{"formula": "free-standing TiO2(110) thin film (rutile, P42/mnm, 6 cation layers)", "case": "2×1 cell, bare", "xc": "r2SCAN+rVV10", "remark": "not checked against measurements", "surface stress along the cell's 5.90 Å edge (positive if tensile) [N/m]": 1.55, "surface stress perpendicular to the cell's 5.90 Å edge (positive if tensile) [N/m]": 2.40, "magnitude of the shear surface stress along the cell's 5.90 Å edge [N/m]": 0.01}